DFT results

- V2O3 (vanadium sesquioxide) (R-3m, #166), (0001) in-plane biaxial strain of -1.6%: PET-MAD-S 1.6 (machine-learned potential) total energy per atom referenced to zero strain 9.920 meV atom⁻¹, avg. in-plane stress (+ = tension) -5.329 GPa
- SnZnSSe, sheet, -1% uniaxial strain in its plane, at right angles to a shortest lattice vector: PET-MAD-S 1.6 (machine-learned potential) (remark: doubtful: it relaxed to a cell whose proportions differ from the given one's by over 8%) total energy per atom referenced to zero strain 0.049 meV atom⁻¹, uniaxial stress (tension positive) -0.039 N/m
- GeSb2Te4 (GST124), 2D slab, uniaxial strain εxx = +2%, x ∥ shortest lattice vector: PBE total energy per atom referenced to zero strain 2.298 meV atom⁻¹, uniaxial stress (tension positive) 1.639 N/m
- Al8Cu3Pt2Co3 (Pmm2, #25), (001) in-plane biaxial strain of +1.2%: SevenNet-0 (machine-learned potential) total energy per atom referenced to zero strain 0.755 meV atom⁻¹, avg. in-plane stress (+ = tension) 0.728 GPa
- ZrSiC2 (P63mc, #186), under uniaxial strain of -2.25% in the [0001] direction, other dimensions fixed: MACE-MPA-0 (machine-learned potential) total energy per atom referenced to zero strain 5.718 meV atom⁻¹, stress along the uniaxial loading direction (positive for tension) -6.331 GPa
- RuCoNiSi6 (P3m1), +2.25% shear strain between [11-20] and [0001]: SevenNet-l3i5 (machine-learned potential) total energy per atom referenced to zero strain 0.734 meV atom⁻¹, shearing stress (τ) 0.767 GPa
- Zn2CdO3 (Imm2, #44), (001) plane strained biaxially by +1.5%, remaining dimensions unchanged: PBEsol total energy per atom referenced to zero strain 4.761 meV atom⁻¹, avg. in-plane stress (+ = tension) 3.786 GPa
- InGa2AlSe6 (R3), -0.8% biaxial strain in the (0001) plane: PBEsol total energy per atom referenced to zero strain 1.379 meV atom⁻¹, avg. in-plane stress (+ = tension) -1.243 GPa
- alpha-germanium nitride, (0001) in-plane biaxial strain of -2.4%: r2SCAN total energy per atom referenced to zero strain 17.03 meV atom⁻¹, avg. in-plane stress (+ = tension) -9.265 GPa
- NiCo2Ru2Si10 (R3m, #160), -0.75% uniaxial deformation along [0001]: SevenNet-0 (machine-learned potential) total energy per atom referenced to zero strain 0.199 meV atom⁻¹, stress along the uniaxial loading direction (positive for tension) -0.620 GPa
- Cu2Ag2Co (R3m, #160), (0001) plane strained biaxially by +1.5%, remaining dimensions unchanged: PBEsol (remark: doubtful) total energy per atom referenced to zero strain 6.196 meV atom⁻¹
- ScGeSbTe4 (I-4m2, #119), (001) in-plane biaxial strain of +1.5%: PET-OMAD-S (machine-learned potential) total energy per atom referenced to zero strain 5.340 meV atom⁻¹, avg. in-plane stress (+ = tension) 1.884 GPa
- ordered GaAs0.75P0.25 (Cm, #8), (001) in-plane biaxial strain of -2%: GFN1-xTB (tight binding) total energy per atom referenced to zero strain 6.434 meV atom⁻¹, avg. in-plane stress (+ = tension) -2.263 GPa
- SnMg2GeO6 (R3, #146), +1.6% uniaxial deformation along [1-100]: rigid-ion Morse (force field) total energy per atom referenced to zero strain 2.130 meV atom⁻¹, stress along the uniaxial loading direction (positive for tension) 3.942 GPa
- zinc-blende CdS (F-43m), +1.5% shear strain between [001] and [110]: Stillinger-Weber (force field) total energy per atom referenced to zero strain 0.813 meV atom⁻¹, shearing stress (τ) 0.697 GPa
- Ag2HgI4 (silver tetraiodomercurate) (I-4, #82), (001) in-plane biaxial strain of -1.2%: PBEsol total energy per atom referenced to zero strain 0.634 meV atom⁻¹, avg. in-plane stress (+ = tension) -0.237 GPa
- In3SrNaP4 (P-43m, #215), (001) in-plane biaxial strain of +1%: PBE total energy per atom referenced to zero strain 1.138 meV atom⁻¹, avg. in-plane stress (+ = tension) 0.659 GPa
- thortveitite-type In2Ge2O7 (C2/m), +1% uniaxial strain along [001], other dimensions held: PBEsol total energy per atom referenced to zero strain 0.815 meV atom⁻¹, stress along the uniaxial loading direction (positive for tension) 2.033 GPa
- NiCo3RuSi10 (Imm2, #44), (001) in-plane biaxial strain of +3%: r2SCAN (remark: doubtful) total energy per atom referenced to zero strain 17.44 meV atom⁻¹
- GeBi4Te7 (P-3m1, #164), under uniaxial strain of -2.25% in the [1-100] direction, other dimensions fixed: GFN1-xTB (tight binding) total energy per atom referenced to zero strain 5.123 meV atom⁻¹, stress along the uniaxial loading direction (positive for tension) -2.726 GPa
- Ge3Br2I4 (P-3m1), -1% biaxial strain in the (0001) plane: LDA total energy per atom referenced to zero strain 1.124 meV atom⁻¹, avg. in-plane stress (+ = tension) -0.550 GPa
- Ge2BiSbS5 (R3m, #160), +4.5% uniaxial deformation along [1-100]: rev-vdW-DF2 total energy per atom referenced to zero strain 8.043 meV atom⁻¹, stress along the uniaxial loading direction (positive for tension) 2.436 GPa
- NiPd2B3 (Cmcm, #63), +1% uniaxial deformation along [010]: CHGNet 0.3.0 (machine-learned potential) total energy per atom referenced to zero strain 0.188 meV atom⁻¹, stress along the uniaxial loading direction (positive for tension) 0.701 GPa
- Ni5Au2 (C2/m), -2% biaxial strain in the (001) plane: MACE-MPA-0 (machine-learned potential) total energy per atom referenced to zero strain 7.472 meV atom⁻¹, avg. in-plane stress (+ = tension) -4.737 GPa
- Ni6TaHf (P-6m2, #187), (11-20) in-plane biaxial strain of +1%: MACE-MPA-0 (machine-learned potential) total energy per atom referenced to zero strain 2.712 meV atom⁻¹, avg. in-plane stress (+ = tension) 3.437 GPa
- SnTiSe4, 2D slab, in-plane εxx = εyy = +3.2%: SevenNet-l3i5 (machine-learned potential) total energy per atom referenced to zero strain 14.39 meV atom⁻¹, average in-plane stress (tensile positive) 1.629 N/m
- Al2InYO6 (R32, #155), (0001) in-plane biaxial strain of -1%: PBE total energy per atom referenced to zero strain 3.228 meV atom⁻¹, avg. in-plane stress (+ = tension) -4.855 GPa
- In3GaZn2O8 (R-3m, #166), (0001) in-plane biaxial strain of +2.4%: PET-OMat-S (machine-learned potential) total energy per atom referenced to zero strain 10.90 meV atom⁻¹, avg. in-plane stress (+ = tension) 5.489 GPa
- RbLaAsCl (R3m), -0.5% biaxial strain in the (0001) plane: PBEsol total energy per atom referenced to zero strain 0.355 meV atom⁻¹, avg. in-plane stress (+ = tension) -0.307 GPa
- stannite GaZn2CuS4, -1.5% uniaxial deformation along [001]: LDA total energy per atom referenced to zero strain 0.846 meV atom⁻¹, stress along the uniaxial loading direction (positive for tension) -0.974 GPa
- NbRuSr2O6 (I4/m, #87), (001) plane strained biaxially by -4.5%, remaining dimensions unchanged: PBE (remark: doubtful) total energy per atom referenced to zero strain 70.11 meV atom⁻¹
- Cu7Al (R-3m), -0.8% biaxial strain in the (11-20) plane: PET-MAD-S 1.6 (machine-learned potential) total energy per atom referenced to zero strain 1.226 meV atom⁻¹, avg. in-plane stress (+ = tension) -2.072 GPa